With HSE, we obtain for a Ge substitutional on Zn (Ge_Zn) in cubic zinc sulfide (lowest formation energy configuration for each q) (remark: a charge isn't stable at this strain; not checked against measurements) a CTL (+1/0) referenced to the valence band edge, cell volume changed hydrostatically by +1.5% of 1.617 eV, an ε(+1/0) − E_VBM at +2% biaxial (001) strain of 1.514 eV, a thermodynamic transition level ε(+1/0) relative to the valence band maximum, uniaxial stress along [110] giving -1% strain of 1.608 eV and a thermodynamic transition level ε(+1/0) relative to the valence band maximum, uniaxial stress along [110] giving +1% strain of 1.608 eV.